Computed values

At the r²SCAN on HSE06 geometries level, the (Ga_Ge–Si_Ge) defect complex in rutile GeO2 (charge 0, spin 1/2, about Cs symmetry, nucleus: Ge with 6 O at 1.87 to 1.92 Å, 4.27 Å from the atom with the most spin, mean of 2 alike) shows a CQ(⁷³Ge) of 16.2 MHz and a N↑ − N↓ in the atom's Voronoi cell of -0.001 electrons.